DFT results

stillwellite-type BaBPO5
functional: HSE06 hybrid DFT
theoretical E_gap: 7.62 eV

TbY2Au2As4 (No. 12)
functional: r2SCAN meta-GGA
remark: 4f levels left out
theoretical E_gap: 0.00 eV

ScNi3 (No. 92)
functional: r2SCAN meta-GGA
theoretical E_gap: 0.00 eV

ZnBeTe2 (No. 33)
functional: G0W0 with spin-orbit coupling
theoretical E_gap: 2.92 eV